formula; space group; system; method; remark; N(E) within ~0.4 eV of EF [states/eV per atom]
InBTeF4; F-43m; neutral Te-on-In antisite, 28-atom cell; r2SCAN; doubtful: the average over energy may be far from the value at the Fermi level itself, and can even change the other way; 0.152